Computed values

Q: What does DFT (LDA) give for rhombohedral GeSb2Se2Te2 in R-3m (remark: doubtful)?
A: The density of states N(E) averaged over approximately EF ± 0.2 eV is 0.104 states/eV per atom.